Calculated properties

With r2SCAN, we obtain for LaBaO2 (R-3m) a formation enthalpy of -3.0 eV/atom. Calculations on ScRhCu2 (F-43m) with r2SCAN yield a formation enthalpy of -0.3 eV/atom. Calculations on ZrSr4N4 (P-1) (treated as non-magnetic) with r2SCAN yield a formation enthalpy of -1.1 eV/atom. Calculations on Ca4N2ClF (R-3m) with r2SCAN yield a formation enthalpy of -2.0 eV/atom. Calculations on Al3O4 (P-3) with r2SCAN yield a formation enthalpy of -3.1 eV/atom. With r2SCAN+rVV10, we obtain for YCF7 (P21) a formation enthalpy of -3.1 eV/atom. With r2SCAN, we obtain for Cs2Se2O7 (P21) a formation enthalpy of -1.2 eV/atom. Calculations on BiP2O6F (P21/c) with r2SCAN+rVV10 yield a formation enthalpy of -2.2 eV/atom. With r2SCAN, we obtain for Cu2Mn3 (I4/mmm) a formation enthalpy of -0.1 eV/atom. Calculations on Ga5Ge2 (C2/m) with r2SCAN yield a formation enthalpy of 0.0 eV/atom. Calculations on Al2Cu2O5 (R-3m) with r2SCAN yield a formation enthalpy of -1.9 eV/atom. Calculations on Ca2Ga2TaN5 (P1) (no spin) with r2SCAN yield a formation enthalpy of -1.0 eV/atom. With r2SCAN, we obtain for Al4PtGe5 (P-1) a formation enthalpy of -0.3 eV/atom. Calculations on In2Pt2Te5 (P3m1) with r2SCAN+rVV10 yield a formation enthalpy of -0.4 eV/atom. Calculations on ZrNbSi2 (P21/m) with r2SCAN yield a formation enthalpy of -0.8 eV/atom. With r2SCAN, we obtain for MoBa3N3 (P63/m) a formation enthalpy of -0.9 eV/atom.